compound  space group  case  functional  remark  result
corundum (aluminum(III) oxide)  -  interstitial Ni atom, total magnetization (μB): 2 for q = +2, 1 for q = +1  DD-r²SCAN  -  configuration coordinate displacement ΔQ for the +2/+1 transition 1.35 amu^½ Å; maximum displacement of any atom between the q = +2 and q = +1 geometries 0.12 angstrom
alpha-quartz silicon(IV) oxide  P3₂21  As at the Si position complexed with C at the O position, total magnetization (μB): 1 for q = +2, 0 for q = +1  DFT (r2SCAN)  it has rearranged away from the named sites; the same atoms are lower as another defect  configuration coordinate displacement ΔQ for the +2/+1 transition 2.62 amu^½ Å; maximum displacement of any atom between the q = +2 and q = +1 geometries 0.20 angstrom
c-diindium trioxide  -  Mo at the In position complexed with an interstitial H atom, In site in a shell of 6 O, mean radius 2.19 Å, charge states +3 and +2 with net moments of 1 μB and 2 μB respectively  hybrid DFT (HSE06)  the pair isn't bound at some charges  configuration coordinate displacement ΔQ for the +3/+2 transition 2.02 amu^½ Å; maximum displacement of any atom between the q = +3 and q = +2 geometries 0.19 angstrom
monoclinic gallium sesquioxide  -  Li at the Ga position complexed with an O vacancy defect, 6 O around the Ga site (mean 2.00 Å) and 3 Ga around the O site (mean 1.87 Å), M = 1 μ_B for charge -1, 0 μ_B for charge -2, charge -1 in its metastable form  HISS  one charge is never the lowest (negative U)  configuration coordinate displacement ΔQ for the -1/-2 transition 3.45 amu^½ Å; maximum displacement of any atom between the q = -1 and q = -2 geometries 0.26 angstrom
wurtzite aluminium nitride  P6₃mc  W at the Al position, total magnetization (μB): 4 for q = -1, 5 for q = -2  HISS  -  configuration coordinate displacement ΔQ for the -1/-2 transition 4.69 amu^½ Å; maximum displacement of any atom between the q = -1 and q = -2 geometries 0.31 angstrom
diamond cubic Si  Fd-3m  B on Si's site next to interstitial C, net spin 0 μB at charge +1 and 1 μB at charge 0  hybrid DFT (HSE06)  -  configuration coordinate displacement ΔQ for the +1/0 transition 5.90 amu^½ Å; maximum displacement of any atom between the q = +1 and q = 0 geometries 0.71 angstrom
m-zirconium(IV) oxide  -  Au at the Zr position, spin-polarized, total moment 1 μB at charge state +2 and 0 μB at charge state +1, not the lowest-energy structure but a metastable one at charge state +1  HISS  -  configuration coordinate displacement ΔQ for the +2/+1 transition 2.57 amu^½ Å; maximum displacement of any atom between the q = +2 and q = +1 geometries 0.14 angstrom
CaF2  Fm-3m  La on Ca's site, net spin 1 μB at charge 0 and 0 μB at charge -1, in a metastable form at charge -1  hybrid DFT (HSE06)  -  configuration coordinate displacement ΔQ for the 0/-1 transition 2.20 amu^½ Å; maximum displacement of any atom between the q = 0 and q = -1 geometries 0.12 angstrom
rutile titanium(IV) oxide  -  W at the Ti position, total magnetization (μB): 0 for q = +2, 1 for q = +1  HISS  depends on the cell's size  configuration coordinate displacement ΔQ for the +2/+1 transition 2.18 amu^½ Å; maximum displacement of any atom between the q = +2 and q = +1 geometries 0.11 angstrom
H_i near the Si₃N₄/GaN interface, both polar faces of GaN  -  Ga-face (0001) GaN against a-Si₃N₄, interface 1, 1.0 Å into the amorphous side, neighbours 1 N (charge +1) or 1 Si (charge -1)  hybrid DFT (HSE06)  one site in one model; the defect moves or rebonds away from this site; this method missed its lab check; includes rebonding  configuration coordinate displacement ΔQ for the +1/-1 transition 7.1 amu^½ Å
indium gallium zinc oxide  P2/m  Li at the Zn position complexed with Li at the Zn position, ordered cations, spin moment of 0 μB in the 0 charge state and 1 μB in the -1 charge state, with the -1 state in a metastable geometry  HISS  -  configuration coordinate displacement ΔQ for the 0/-1 transition 7.50 amu^½ Å; maximum displacement of any atom between the q = 0 and q = -1 geometries 1.25 angstrom
4H-carborundum  -  C on the Si site complexed with a Si vacancy defect, at two h-type Si lattice sites, spin moment 1 μB in the +1 charge state and 0 μB in the 0 charge state  HISS  the same atoms are lower as another defect; may be a broken-symmetry spin state; the spin is unsure  configuration coordinate displacement ΔQ for the +1/0 transition 1.77 amu^½ Å; maximum displacement of any atom between the q = +1 and q = 0 geometries 0.31 angstrom